Calculated properties

Formula, System, Functional, Remark, Deformation energy of the surface [eV], Interaction energy of the deformed adsorbate and surface [eV], Nonlocal dispersion term of the adsorption energy [eV], Zero-point energy change on adsorption [eV], Highest harmonic wavenumber of the adsorbate [cm-1]
atomic H adsorbed on α-cristobalite SiO2(101) with 4.9 Cl per nm², coverage 0.61 per nm², r2SCAN+rVV10, -, 0.00, -0.07, -0.03, 0.03, 186
"atomic H adsorbed on chlorinated monoclinic HfO2(-111), with 2.3 terminal Cl and 6.9 bridging Cl per nm²", coverage 0.76 per nm², r2SCAN+rVV10, -, 1.80, -2.65, 0.00, 0.21, 2315
"atomic chlorine adsorbed on the Si(100)-(2×1) surface with one OH and one H per dimer, all OH groups on the same side of the dimer row", coverage 0.85 per nm², r2SCAN+rVV10, a bond of the surface opens, 2.37, -4.58, -0.15, 0.03, 494